crystal; space group; system; method; valence band maximum below the vacuum level [eV]
PtS2 (platinum disulphide); #164; isolated sheet, thickness of 2 layers; DFT-r2SCAN; 5.74
hexagonal-diamond germanium; -; (0001) surface plane, slab thickness 13.2 Å, H-passivated; DFT-PBEsol; 4.22